Computed values

3C-SiC in F-43m, Se on C's site, charge +2, no free-carrier scattering, 1e20 defects/cm³
functional: HSE06 (partly with r²SCAN force constants) + T-matrix and Boltzmann transport
remark: the same calculation in r2SCAN missed its lab check on dopants that give free carriers; may not be converged in the phonon mesh
phonon thermal conductivity at 300 K with the defect's mass mismatch but unchanged force constants: 236 W/(m K)